Task: estimate the PBE+D3(BJ) result for Sr6N2BiSb (Fm-3m) (remark: doubtful: it includes the strain energy of another functional's geometry).
Answer: Sr3NSb–Sr3NBi mixing energy (Pm-3m endmembers as reference) 0.636 meV atom⁻¹